| crystal | space group | system | functional | remark | result |
|---|---|---|---|---|---|
| L12 PtAu3 | Pm-3m, No. 221 | -0.5% axial strain in the [111] direction | RPBE | doubtful: the k-mesh, or the interpolation on it, may be too coarse | electronic DOS in a window of about ±0.2 eV centered on the Fermi energy 0.467 states/eV per atom; ⟨vF⟩ 6.789 10⁵ m/s |
| tetragonal NaYPb2O6 | P4/mmm, No. 123 | - | DFT (PBEsol) | doubtful | electronic DOS in a window of about ±0.2 eV centered on the Fermi energy 0.058 states/eV per atom |